Calculated properties

HfO2/SiO2 on Si0.75Ge0.25(001) strained to Si, O atom (bonded to 2 Si at 1.61 to 1.63 Å with an angle of 148°; 2.1 Å from the defect's centre; at the Si0.75Ge0.25/SiO2 interface at the channel's lower face) at a Si dangling bond (backed by two Ge and one O) with added Cl (charge 0; 0.5 Å into the amorphous SiO2 from the Si0.75Ge0.25/SiO2 interface at the channel's lower face) in a stack by r2SCAN ΔSCF on HSE06 geometries (remark: atoms' shifts narrowly missed their lab check; one small model of the interface; the alloy is an ordered stand-in) -> O 1s core-level shift (CLS) referenced to the same atom in the defect-free cell 0.08 eV
adsorbed SiH<sub>3</sub>N(CH<sub>3</sub>)<sub>2</sub> on Si-terminated NbSi<sub>2</sub>(10-12) carrying 5.2 pre-adsorbed I per nm², 1.53 nm² of surface per periodic cell by rev-vdW-DF2 (remark: this method missed its lab check on clean surfaces; an adsorbed state may be short-lived) -> energy of adsorption (negative = exothermic) -0.75 eV
MgZn3Se4 (P-43m), B on Mg's site, an ordered alloy, with the pure elements as reservoirs by rev-vdW-DF2 with HSE06 band edges (remark: not checked against measurements) -> formation energy (E<sub>F</sub> = E<sub>g</sub>/2) 3.14 eV, favored charge state for the Fermi level at the gap center 1 e
gallium(III) nitride, lithium–magnesium defect pair (Li<sub>Ga</sub>–Mg<sub>Ga</sub>), spin state with total moment 2 μB for defect charge +1 and 1 μB for defect charge 0 by HSE06 (remark: the same atoms are lower as another defect; from an extrapolated curve; such barriers missed their lab check, and real ones can be far lower) -> Marcus barrier for electron capture in charge state +1 0.73 eV, hole capture barrier E<sub>b</sub> (classical, CCD, initial charge state q = 0) 0.04 eV, Marcus barrier for hole capture in charge state 0 0.04 eV
parallel bilayer of H-WTe2 on GaS midway between AbbA BcB and AbbA CaC stacking, stacking sequence read from the bottom up, capital letters denote anions, lattice-matched by strain by LDA (remark: not checked against measurements) -> energy relative to AbbA BcB stacking 7.33 meV per unit cell, interlayer gap Δz between the interfacial atomic planes 3.351 angstrom, potential step ΔV (upper minus lower vacuum) 16.9 mV
the transition state for diffusion of N into the Si-terminated tetragonal WSi2(112) surface, the most weakly bound atom of an adsorbed layer of 9.7 N atoms/nm² (8 per cell), with the others left on the surface, between its most stable site on the surface and that up to 2.15 Å deep by rev-vdW-DF2 (remark: the layer reconstructs the surface, and other reconstructions may be lower; the highest saddle may be that of a move along the surface) -> maximum displacement d<sub>max</sub> of any host atom in response to all N in the supercell 1.81 angstrom, substrate deformation energy per supercell caused by all its N atoms 5.90 eV
activated complex through which BCl(CH<sub>2</sub>CH<sub>3</sub>)<sub>2</sub> and Zn(C<sub>2</sub>H<sub>5</sub>)<sub>2</sub> exchange ligands in the gas phase to form B(CH<sub>2</sub>CH<sub>3</sub>)<sub>3</sub> and Zn(C<sub>2</sub>H<sub>5</sub>)Cl, on the singlet surface by ωB97X-D3(BJ) -> imaginary frequency magnitude 217 cm^-1, Hirshfeld charge of the first reactant fragment -0.05 e
the reaction CH3CH(CH3)NC(CH3)N* → CH3CH(CH3)NCCH3* + N* on Al/Cu-terminated θ-CuAl2(101) by harmonic transition-state theory on RPBE//rev-vdW-DF2 (remark: the surface itself rearranges) -> decadic logarithm of the forward rate coefficient in s⁻¹ at 200 °C -3.0, decadic logarithm of the forward rate coefficient in s⁻¹ at 300 °C -0.4, decadic logarithm of the forward rate coefficient in s⁻¹ at 400 °C 1.4
IGZO (P2/m, No. 10), nitrogen–hydrogen defect pair (N<sub>O</sub>–H<sub>i</sub>), cation-ordered model, O sublattice site surrounded by 2 Ga + 2 Zn at 2.03 Å on average, spin moment 1 μB at charge +1 and 0 μB at charge 0, higher-energy local minimum at charge +1 by HISS (remark: one charge is never the lowest (negative U); the pair isn't bound at some charges; such values missed their lab check) -> E(q = +1, R<sub>eq</sub> of q = 0) − E(q = +1, R<sub>eq</sub> of q = +1) 1.23 eV, S (q = +1, from the q = 0 geometry) 35, accepting-mode phonon energy ħΩ for charge state +1, along the +1/0 configuration coordinate 31 meV, E(q = 0, R<sub>eq</sub> of q = +1) − E(q = 0, R<sub>eq</sub> of q = 0) 1.72 eV, S (q = 0, from the q = +1 geometry) 42, accepting-mode phonon energy ħΩ for charge state 0, along the +1/0 configuration coordinate 38 meV
Ga solute atom at the Σ9 (221) symmetric tilt grain boundary about the [1-10] axis in body-centred cubic Mo, solute coverage of one atom per 0.89 nm² by RPBE (remark: the same calculation in r2SCAN missed its lab check) -> minimum segregation energy over all sites, relative to a substitutional site in bulk Mo (negative if bound) -0.80 eV
Ag at the symmetric (10-13)[1-210] tilt GB in Ru (hcp), Ru-site substitution, solute areal density 4.5 nm⁻² by LAK + Landauer transport (remark: the same calculation in r2SCAN missed its lab check on pure metals' clean boundaries; may not be converged) -> ΔRA relative to the clean boundary 0.206 fΩ m², ASR (area-specific resistance) 0.525 fΩ m², R̄ 48.1 %, Landauer–Büttiker conductance per unit area 0.9168 ×10¹⁵ S/m²
reaction Ir(MeCp)(cod)* + H* → Ir(cod)* + MeCpH* on Ir(211), MeCpH: 1-methylcyclopentadiene, cod: 1,5-cyclooctadiene by harmonic transition-state theory on r2SCAN+rVV10//rev-vdW-DF2 (remark: the same calculation in rev-vdW-DF2 missed its lab check on barriers; an adsorbate's ring lies on the surface, and has nearly left its metal; a much lower path may exist) -> base-10 logarithm of the per-site forward rate constant in s⁻¹ at 200 °C and unit coverages -3.1, base-10 logarithm of the per-site forward rate constant in s⁻¹ at 300 °C and unit coverages -0.2, base-10 logarithm of the per-site forward rate constant in s⁻¹ at 400 °C and unit coverages 1.9
reaction Cu(hfac)2* + H* → Cu(hfac)* + Hhfac* on Cu(111), Hhfac: hexafluoroacetylacetone (enol), hfac: hexafluoroacetylacetonate by harmonic transition-state theory on RPBE//rev-vdW-DF2 (remark: a lower path, on which other bonds change too, may exist; a lower minimum lies just before the saddle; only an estimate, as no saddle converged) -> base-10 logarithm of the per-site forward rate constant in s⁻¹ at 200 °C and unit coverages -3.9, base-10 logarithm of the per-site forward rate constant in s⁻¹ at 300 °C and unit coverages -0.9, base-10 logarithm of the per-site forward rate constant in s⁻¹ at 400 °C and unit coverages 1.2
non-crystalline In-Ga oxide of metal composition In:Ga = 1:5, O atom (bonded to 1 In and 2 Ga at 1.85 to 2.16 Å), melt-quench model no. 4, without defects by r2SCAN (remark: such values missed their lab check; a learned potential made the glass) -> C_Q(¹⁷O) 5.90 MHz, asymmetry η<sub>Q</sub> of the quadrupole coupling tensor 0.12
SiCl<sub>4</sub>* → SiCl<sub>3</sub>* + Cl* step on Si-terminated t-MoSi<sub>2</sub>(112) at a CO precoverage of 8.1 nm⁻², 1.24 nm² of surface per periodic cell by harmonic transition-state theory on r2SCAN+rVV10//rev-vdW-DF2 (remark: the same calculation in rev-vdW-DF2 missed its lab check on clean surfaces' barriers; the surface itself rearranges; the layer rearranges into a lower form than its reference; an adsorbed state may be short-lived; the layer has a lower arrangement that the search missed; counts from the reactant's rearranged layer; the top may be too high, as its layer is in a higher form than the reactant's; may include a further rebuilding of the surface; may be too fast, as any rise to the separated fragments isn't counted) -> decadic logarithm of the forward rate coefficient in s⁻¹ at 200 °C -2.5, decadic logarithm of the forward rate coefficient in s⁻¹ at 300 °C 0.0, decadic logarithm of the forward rate coefficient in s⁻¹ at 400 °C 1.8
silicon, zinc–nickel defect pair (Zn<sub>Si</sub>–Ni<sub>i</sub>), charge 0, spin 1, about C3v symmetry, nucleus: Si with 4 Si at 2.35 to 2.37 Å, 4.3 Å from the atom with the most spin, mean of 6 alike by HSE06 (remark: the ground state is unsure; the isotropic part lacks core polarization) -> eigenvalue of A(²⁹Si) closest to zero -3.46 MHz, intermediate-magnitude principal value of the ²⁹Si hyperfine tensor -3.84 MHz, silicon-29 hyperfine interaction along the principal axis of strongest coupling -7.06 MHz